Calculated properties

RPBE//rev-vdW-DF2 run on bond scission of adsorbed Mo(OH)F4 that gives MoOF4* and H* on molybdenum (110) finished: ETS − EIS, with the adsorbed reactant as initial state = 0.78 eV
ωB97M-V/SMD//B3LYP-D4 with no outer waters run on [MoOF3(HF)(H2O)] in aqueous solution, spin doublet, distorted octahedral coordination finished: minimum molybdenum–fluorine Wiberg bond index = 0.60, maximum Mo–F Wiberg bond index = 0.62, Wiberg bond order from Mo to HF = 0.07, Mo–O(oxo) WBI = 2.00, WBI for the Mo–O_water bond = 0.36
r2SCAN+rVV10 run on (benzene)(1,3-cyclohexadiene)ruthenium adsorbed on bare W(110), undissociated, 0.88 molecules/nm² (remark: partly dissociated, with a bond stretched by over 18%) finished: minimum Ru-W distance between adsorbate Ru and surface W = 2.62 Å, minimum C-W distance between adsorbate C and surface W = 2.23 Å, minimum H-W distance between adsorbate H and surface W = 2.06 Å, largest Δr(Ru–C) upon adsorption = 0.681 Å, largest Δr(C–H) upon adsorption = 0.113 Å, largest change in carbon-carbon bond length on adsorption = 0.089 Å
HSE06 on r2SCAN geometries run on GaSb in F-43m, inclusion of four hexagonally stacked layers on (111), both faces together, repeated every 57 Å (remark: not checked against measurements; a shift away from the gap comes only from the repetition) finished: calculated bandgap narrowing = 0.028 eV, VBM shift relative to the perfect crystal = 0.045 eV, conduction band minimum relative to that of the pristine bulk = 0.017 eV
rev-vdW-DF2 run on (101) surface of α-cristobalite SiO2 with 4.9 Q³ silanols/nm², band of the O-H stretch of weakly hydrogen-bonded OH bonded to Si (one mode per cell) at the reacting site before the step O-H* + Hf(NEtMe)4 → O-Hf(NEtMe)3* + HNEtMe, simulation cell of 1.6 nm² finished: mean length of the bonds involved in the stretch = 0.981 Å
hybrid DFT (HSE06) run on YPd2Ge in Pnma, #62, structure relaxed with r2SCAN, axes chosen so that a > b > c finished: ρ₀λ product along a (constant mean free path approximation) = 40.2 ×10⁻¹⁶ Ω m², resistivity–mean free path product for transport along b, constant-λ approximation = 23.4 ×10⁻¹⁶ Ω m², ρ₀λ product along c (constant mean free path approximation) = 54.5 ×10⁻¹⁶ Ω m², product of bulk resistivity and electron mean free path ρ0λ (constant λ, conductivity averaged over directions) = 34.9 ×10⁻¹⁶ Ω m²
ωB97M-V/SMD//B3LYP-D4 run on second intermediate in the aqueous cleavage of the Si-N bond of Si(NHSiH3)2(OH)-NHSiH3 (a cluster model of silicon nitride) by water (helped by H2PO4⁻), 3 further explicit waters, etchant at 1 mol/L, associative path; at this point: adduct finished: Wiberg index of the scissile Si–N bond to the leaving group = 0.32, IAO charge on the central Si atom = 1.77 e, IAO atomic charge on the departing N atom = -0.94 e
DFT (r2SCAN) run on Nb4N3 in I4/mmm, Cu migration by the vacancy mechanism, on Nb's site, paired with a vacancy of Nb (remark: this method missed its lab check) finished: extrinsic diffusion activation energy (fixed vacancy concentration) = 3.36 eV
r2SCAN-D4//ωB97X-D3(BJ) run on RhH(PF3)4(g) dissociating to RhH(PF3)3(g) and PF3(g) (remark: not checked against measurements) finished: ΔE_diss(0 K) = 1.48 eV
CCSD(T)//ωB97X-D3(BJ) run on electron-attachment-induced cleavage of vapor-phase TiCl3I into neutral TiCl2I and the atomic chlorine anion (remark: not checked against measurements; some of this molecule's thresholds have a large triples correction) finished: Eth (thermochemical, 0 K) = 0.48 eV
PBE0-D3(BJ)//ωB97X-D3(BJ) run on gas-phase ion-pair dissociation e⁻ + WHCl5 → WCl5⁺ + H⁻ + e⁻ (remark: not checked against measurements) finished: Eth (thermochemical, 0 K) = 9.27 eV
RPBE on r2SCAN+rVV10 geometries run on Ir on free-standing graphene with an O_4 divacancy (O substituting rim carbons) (remark: not checked against measurements; a lower state that displaces an atom of the sheet isn't counted) finished: cross-layer diffusion barrier from the global-minimum site = 1.39 eV